Calculations on Al₄Se₃SH₄ in P1, no. 1 with DFT (r2SCAN) (remark: doubtful) yield an effective mass of electrons of 0.81 m₀. Calculations on SrLuAgSe3 in Cmcm with DFT (r2SCAN) yield an effective mass of electrons of 0.61 m₀. With MS-PBEl, we obtain for RbCdTlCl6 in P312 an effective mass of electrons of 1.25 m₀. With DFT (PBEsol), we obtain for KMg₄PAs₂ in P4/mmm, no. 123 (remark: doubtful) an effective mass of electrons of 0.39 m₀. With DFT (PBEsol), we obtain for Rb₂Zn₂PAs in P-6m2, no. 187 an effective mass of electrons of 0.07 m₀. Calculations on BiSbAlS₄I in Cm, no. 8 with DFT-LDA yield an effective mass of electrons of 0.40 m₀. Calculations on CsSnCl₃ in I4/mcm, no. 140 with SCAN+rVV10 yield an effective mass of electrons of 0.20 m₀. Calculations on MgLu₂SiO₆ in R-3, no. 148 with SCAN+rVV10 yield an effective mass of electrons of 0.42 m₀. With DFT-LDA, we obtain for BaAl₂Te₄ in Cccm, no. 66 an effective mass of electrons of 0.33 m₀. Calculations on Mg5SSeTe3 in R3m with r²SCAN+D3(BJ)-ATM yield an effective mass of electrons of 0.25 m₀. Calculations on CaInSiH in P3m1, no. 156 with optB88-vdW yield an effective mass of electrons of 0.27 m₀. With rMS-RPBEl, we obtain for LiICl₂ in R-3m, no. 166 (remark: doubtful: it relaxed to a cell whose proportions differ from the given one's by over 8%) an effective mass of electrons of 5.21 m₀. Calculations on LiSrSb in P-6m2, no. 187 with PBEsol+D3(BJ) (remark: doubtful: the gap is so narrow that the bands may be inverted) yield an effective mass of electrons of 0.59 m₀. With DFT-LDA, we obtain for KPH₂ in Imm2, no. 44 an effective mass of electrons of 0.32 m₀. With DFT (r2SCAN), we obtain for Na2LiSb in F-43m an effective mass of electrons of 0.28 m₀. Calculations on Mg₂Zn₃HgO₆ in C2, no. 5 with DFT (r2SCAN) yield an effective mass of electrons of 0.23 m₀. Calculations on Cd₃HgZn₃Te₇ in R3m, no. 160 with DFT (PBEsol) (remark: doubtful: the gap is so narrow that the bands may be inverted) yield an effective mass of electrons of 0.04 m₀. Calculations on In₂TeS₄ in I4/m, no. 87 with DFT (r2SCAN) yield an effective mass of electrons of 0.32 m₀. Calculations on AgCu2VSe4 in P-42m with DFT (PBEsol) yield an effective mass of electrons of 1.62 m₀. Calculations on K2Li2TiS4 in C222 with DFT-LDA (remark: doubtful) yield an effective mass of electrons of 1.49 m₀. Calculations on GaAlB₂N₄ in R3m, no. 160 with rev-vdW-DF2 yield an effective mass of electrons of 0.42 m₀. Calculations on Sn4RuP4 in P1 with SG4 yield an effective mass of electrons of 0.23 m₀. Calculations on CuGa₃P₂S₂ in P-4m2, no. 115 with DFT (PBEsol) yield an effective mass of electrons of 0.12 m₀. With r²SCAN+D3(BJ), we obtain for Ag2TeI6 in P-31m (remark: doubtful) an effective mass of electrons of 0.55 m₀. With TASK, we obtain for Cu₂CdI₄ in P-42m, no. 111 (remark: doubtful) an effective mass of electrons of 0.33 m₀. Calculations on InAl₂CNO in R-3m, no. 166 with TASK yield an effective mass of electrons of 0.36 m₀. With rMS-RPBEl, we obtain for MgSb2 in I4122 an effective mass of electrons of 0.20 m₀. With optB88-vdW, we obtain for AgCuAl₂Te₄ in I-42m, no. 121 an effective mass of electrons of 0.08 m₀. With DFT (r2SCAN), we obtain for CsRb₂Au₃Br₆ in C2/m, no. 12 an effective mass of electrons of 0.62 m₀. Calculations on YNbO₄ in P2/c, no. 13 with DFT (PBEsol) yield an effective mass of electrons of 1.83 m₀. With r²SCAN+D3(BJ), we obtain for Al₄Se₃SCl₄ in P1, no. 1 (remark: doubtful) an effective mass of electrons of 0.44 m₀. Calculations on Cs3SbF6 in R3 with DFT (PBEsol) (remark: doubtful: two programs disagree under PBEsol) yield an effective mass of electrons of 1.42 m₀.